Computed values

crystal & symmetry & functional & V/N [Å³/atom] \\
\hline
RaV2O5 & Pmmn & r2SCAN+U & 15.1 \\
Pt2RhSi & C2/m & r2SCAN & 14.3 \\
Ga$_{9}$Pd$_{3}$Sr & C2/m & r2SCAN & 17.1 \\
C$_{12}$H$_{12}$ClN$_{3}$O$_{5}$ & P$\bar{1}$ & r2SCAN+rVV10 & 9.8 \\
AgNiSrGe & P4/nmm & r2SCAN & 21.9 \\
Cr$_{3}$GaSe$_{5}$ & C2/m & r2SCAN & 22.2 \\
Y$_{6}$SbAs$_{2}$Te$_{3}$ & C2/m & r2SCAN+rVV10 & 27.6 \\
HgLa$_{2}$I$_{6}$ & P$\bar{3}$1m & r2SCAN+rVV10 & 48.9 \\
PdCuCs$_{2}$Cl$_{6}$ & I4/mmm & r2SCAN+rVV10 & 24.6 \\
Sn4TeSe4 & I4/m & r2SCAN+rVV10 & 28.3 \\
Ni$_{3}$VMg$_{2}$Sb$_{3}$ & Cc & r2SCAN & 17.5 \\
C$_{16}$H$_{12}$Br$_{2}$N$_{4}$Zn & P$\bar{1}$ & r2SCAN+rVV10 & 11.4 \\
AuCuRhY & Pmmm & r2SCAN & 16.9 \\
InAgLa & P$\bar{6}$2m & r2SCAN & 25.9 \\
FeZr$_{3}$Sc & Pnma & r2SCAN & 21.4 \\
CuSc$_{6}$Te$_{2}$ & P$\bar{6}$2m & r2SCAN & 21.9 \\